Computed values

orthorhombic CoHPO3·H2O (Ama2) by r2SCAN+U+rVV10 -> magnetic moment 0.0 μB/atom
tetragonal tantalum sulfide Ta3S2 (I4/mmm) by r2SCAN+D4 -> magnetic moment 0.0 μB/atom
monoclinic Na5Cu5O6F2 (P21/m) by r2SCAN meta-GGA (remark: the magnetic order is undecided) -> magnetic moment 0.1 μB/atom
trigonal ruthenium boride Ru2B (P-3m1) by r2SCAN meta-GGA -> magnetic moment 0.0 μB/atom
orthorhombic silver sulfide Ag2S3 (Fdd2) by r2SCAN+rVV10 -> magnetic moment 0.0 μB/atom
VSb3O6(SO4)4 (P1) by r2SCAN+rVV10 -> magnetic moment 0.0 μB/atom
RhIrGe2 (Pmn21) by revTPSS -> magnetic moment 0.0 μB/atom
double perovskite Cs2TlAgCl6 by r2SCAN+rVV10 -> magnetic moment 0.0 μB/atom
orthorhombic SbAsSe3 (Pnma) by HSE06+D3 -> magnetic moment 0.0 μB/atom
orthorhombic barium niobium molybdenum oxide BaNb2MoO6 (Cmcm) by r2SCAN meta-GGA -> magnetic moment 0.0 μB/atom
CsTi9AlSn2Bi4 (P-6m2) by r2SCAN+rVV10 (remark: the magnetic order is undecided) -> magnetic moment 0.0 μB/atom
triclinic ordered BeSiSb0.25As1.75 (P1) by r2SCAN meta-GGA -> magnetic moment 0.0 μB/atom